Rb2SrCdAs2 (P-4m2) / PET-MAD-S 1.6 (machine-learned potential) (remark: without LO-TO splitting) / highest zone-center phonon 190 cm-1
FeCo3Pd2 (P2/m, No. 10) / mTASK / density of states within about 0.2 eV of the Fermi level 0.613 states/eV per atom / spin polarisation near the Fermi level -66.62 % / largest spin moment on one atom 3.115 μB
InGa3AlAs2Sb3 (Cm, No. 8) / MACE-MPA-0+D3(BJ) (machine-learned potential) / longitudinal speed of sound in a polycrystal 4.106 km/s / transverse speed of sound in a polycrystal 2.162 km/s / elastic Debye temperature 239.3 K
Bi6WO12 (R-3), +1.5% shear strain between [1-100] and [11-20] / SevenNet-0 (machine-learned potential) / energy relative to the unstrained cell 0.281 meV/atom / shear stress 0.377 GPa